First-principles data

[DFT (PBE)] RuVO4 (No. 65), in the unit cell of RuNbO4: magnetic moment per atom = 0.2 μ_B/atom
[PBE+U] TiVO4 (I-4m2), -0.5% uniaxial strain along [001]: magnetic moment per atom = 0.2 μ_B/atom
[r²SCAN+rVV10] NiAu (P4/mmm), spins ferromagnetic: magnetic moment per atom = 0.3 μ_B/atom
[PBE+U] EuCo2NiSn2 (P-62m): magnetic moment per atom = 1.1 μ_B/atom
[DFT (PBE)] Pb2HfRuO6 (No. 123), external pressure of 9 GPa: magnetic moment per atom = 0.2 μ_B/atom
[DFT (r2SCAN)] TaNbV2O8 (No. 2), in the ferromagnetic phase: magnetic moment per atom = 0.3 μ_B/atom
[DFT (r2SCAN)] LiAgFeO2 (No. 15): magnetic moment per atom = 0.0 μ_B/atom
[PW91] Nb2Mo4Co7 (No. 160): magnetic moment per atom = 0.1 μ_B/atom
[DFT (PBEsol)] Fe3Si (Pm-3n): magnetic moment per atom = 1.5 μ_B/atom; vs measured: Fe3Si (D0_3 (AlFe3 type), Fm-3m): saturation moment per atom 1.21 μB (6.5 K)
[DFT (PBEsol)] ErRh3C (No. 221) (remark: doubtful: the run may have ended in a false, metastable or unconverged electronic or spin state): magnetic moment per atom = 0.6 μ_B/atom
[DFT (PBEsol)] Mn2SnS4 (No. 65), +2.4% (001) biaxial strain: magnetic moment per atom = 0.0 μ_B/atom
[DFT (PBEsol)] ScLaBiFeO6 (No. 146), ε_[0001] = +1.5%, uniaxial (remark: not the ground state): magnetic moment per atom = 0.5 μ_B/atom
[DFT (PBEsol)] Fe2CoPd (No. 123), applied [100]–[001] shear of +4.5%: magnetic moment per atom = 1.8 μ_B/atom
[DFT (PBEsol)] Fe2B (I4/mcm): magnetic moment per atom = 1.1 μ_B/atom; vs measured: saturation moment per atom 1.27 μB (0 K, absolute saturation)
[DFT (PBEsol)] MnNbGe2 (No. 4): magnetic moment per atom = 0.5 μ_B/atom
[WC] vanadium monoselenide (No. 166): magnetic moment per atom = 0.0 μ_B/atom
[DFT (PBEsol)] FePt2Cu (No. 47), ε_[010] = +2%, uniaxial: magnetic moment per atom = 0.0 μ_B/atom
[DFT (PBEsol)] CaAgCoAs2 (No. 119), -1.5% (110) biaxial strain (remark: not the ground state): magnetic moment per atom = 0.2 μ_B/atom
[DFT (PBEsol)] TiBiFe2O6 (No. 146), -1% (11-20) biaxial strain: magnetic moment per atom = 0.0 μ_B/atom
[DFT (PBE)] PtCo3SiS2 (No. 166), external pressure of 5 GPa: magnetic moment per atom = 0.3 μ_B/atom
[DFT (PBEsol)] Fe5Ni3 (No. 21): magnetic moment per atom = 1.8 μ_B/atom; vs measured: Fe0.625Ni0.375 (alloy): saturation moment per atom 1.914 μB (2 K, mean moment, mainly fcc)
[DFT (r2SCAN)] Zr2Fe3Ge (P63/mmc), spins alternating (0001) planes: magnetic moment per atom = 0.0 μ_B/atom
[HSE03] CdCoF4 (No. 65), in the ferromagnetic phase: magnetic moment per atom = 0.5 μ_B/atom
[DFT (r2SCAN)] KNa2VO3 (No. 62): magnetic moment per atom = 0.0 μ_B/atom